Calculated properties

With DFT (r2SCAN), we obtain for a neutral F vacancy (site 2 of 2) in Ba2AgCuTe2F2 (P-4m2) (32-atom cell, from the pure elements) an E_form of 6.5 eV.
Calculations on a neutral Cu-on-Au antisite in AuCu₃Zn₄ (P4/mmm, tetragonal) (relative to the pure elements, supercell of 32 atoms) with DFT (r2SCAN) yield an E_form of 0.3 eV.